DFT results

Cd4I3Br3Cl2, sheet | r2SCAN (remark: doubtful: the cell and its end members may not have kept one structure) | mixing energy relative to isostructural Cd2I3Cl and Cd2Br3Cl sheets: 1.090 meV/atom
Cd4IBr5Cl2, two-dimensional (2D) nanosheet | LDA (remark: doubtful: the cell and its end members may not have kept one structure) | mixing energy relative to isostructural Cd2I3Cl and Cd2Br3Cl sheets: 0.662 meV/atom